Calculated properties

r²SCAN ΔSCF on r²SCAN+rVV10 geometries run on clean m-ZrO2(-111), F atom (bonded to Zr of the surface) of reacted SiMe3F (split into C3H9Si (on O) and F (on Zr)), surface concentration Γ = 0.75 nm⁻² (remark: its lab check passed, but had no case like this; other products may be lower) finished: binding energy Eb of the fluorine 1s level with respect to the vacuum level of the surface without adsorbates (calibrated to one measured line) = 689.00 eV
r²SCAN ΔSCF on r²SCAN+rVV10 geometries run on clean hexagonal La2O3(0001), F atom (bonded to 3 La of the surface; F-surface La 2.38 to 2.65 Å) of reacted hexafluorobutadiene (split into 3 × F (on La) and C4F3 (on La and O)), surface concentration Γ = 0.83 nm⁻² (remark: its lab check passed, but had no case like this; other products may be lower; a little less sure, as it converged slowly) finished: binding energy Eb of the fluorine 1s level with respect to the vacuum level of the surface without adsorbates (calibrated to one measured line) = 688.91 eV